Computed values

r²SCAN + Landauer transport run on Sn solute at the fcc Ir Σ3 (112)[11̄0] STGB, dopant on Ir site, 5.52 dopant atoms/nm² (remark: this method missed its lab check on pure metals' clean boundaries; may not be converged) finished: impurity-induced excess boundary resistance (resistance × area) = 0.28 fΩ m², area-normalized resistance = 0.855 fΩ m², mean electron reflectivity = 63.1 %, area-normalized Landauer conductance = 0.7379 ×10¹⁵ S/m²
PBEsol + Landauer transport run on Mg impurity at the fcc Cu Σ9 (114)[11̄0] symmetric tilt GB, dopant on Cu site, 3.69 dopant atoms/nm² (remark: the same calculation in r2SCAN missed its lab check on pure metals' clean boundaries; a lower structure may exist; may not be converged) finished: impurity-induced excess boundary resistance (resistance × area) = 0.014 fΩ m², area-normalized resistance = 0.132 fΩ m², mean electron reflectivity = 13.0 %, area-normalized Landauer conductance = 0.9874 ×10¹⁵ S/m²
PBEsol + Landauer transport run on F at the Σ3 (112)[1-10] symmetric tilt grain boundary (coherent twin) in bcc W, substituting for W, 8.13 solute atoms per nm² (remark: the same calculation in r2SCAN missed its lab check on pure metals' clean boundaries; the solute changed the boundary's structure; may not be converged) finished: impurity-induced excess boundary resistance (resistance × area) = 1.13 fΩ m², area-normalized resistance = 2.10 fΩ m², mean electron reflectivity = 65.9 %, area-normalized Landauer conductance = 0.3143 ×10¹⁵ S/m²